2H-MoSe2, indium at the molybdenum position (In_Mo), site fraction 1/8 by PBE+D3(BJ) -> ΔE_sub 4.55 eV
ZrHfSr2O6 (I4/m), chlorine at the oxygen position (Cl_O) (6-fold site), site fraction 1/24 by SevenNet-l3i5 (machine-learned potential) -> ΔE_sub 3.94 eV